Calculations on C substituting for N (5-fold site) in Li4Sr3Ge2N6 in C2/m (1 in 18) with PBEsol yield a substitution energy of 3.2 eV. Calculations on a neutral Li-on-Si antisite defect (LiSi) in Li$_2$BaSiTe$_4$ in I$\bar{4}$2m, No. 121 (supercell size: 32 atoms) with vdW-DF-cx (remark: doubtful: the moment doesn't fit the electron count, so bands are partly filled on this k-mesh) yield a net spin moment of the cell of 1.717 μB and a largest spin moment on one atom of 0.235 μB. Calculations on Sb incorporated on the Bi sublattice (SbBi) in double perovskite Bi$_2$MnNiO$_6$ in P2$_1$/c, No. 14 (1 in every 8 substituted) with r2SCAN+rVV10 yield a calculated widest gap near the Fermi level of 1.146 eV and a calculated gap between filled and empty levels of 1.146 eV. Calculations on Hf$_5$Pd$_3$ in P4/mmm, No. 123 with PBEsol yield an elastic constant C33 of 182.3 GPa, an elastic constant C44 of 69.78 GPa, a Poisson's ratio (Hill average) of 0.346, a longitudinal speed of sound in a polycrystal of 3.984 km/s, a transverse speed of sound in a polycrystal of 1.935 km/s and an elastic Debye temperature of 244.3 K.